Computed values

Task: estimate the ωB97M-V/SMD//B3LYP-D4 result for Si-Br hydrolysis of Si(SiH3)3-Br by H2O (halogen-etched Si cluster model, aqueous) (6 further explicit waters, in pure water, associative path) (remark: this method missed its lab check; no saddle was found, so a constrained structure stands in for it).
Answer: electronic energy of the first transition state relative to the separated reactants (Si-O forms) -25.1 kJ/mol

Q: What does r2SCAN+rVV10 give for the band of the antisymmetric C-H stretch of CH2 bonded to C and Zn (mixed with the antisymmetric C-H stretch of CH3 bonded to C; one mode per cell) at the reacting site after the step ZnEt2 → ZnEt* + Et* on clean Mo(110) surface (1.1 nm² cell) (remark: the product may have lower forms)?
A: The mean length of the stretching bonds is 1.096 Å, the Cartesian force constant between the bond's two atoms (along the bond) is 29.2 eV/Å² and the share of the named motion in the band is 68 %.